First-principles data

formula; symmetry; method; E_mix (ref. In2S2Se and Al2S2Se, both I41md) [meV per atom]
Al3InS4Se2; Cm; optB88-vdW; -1.737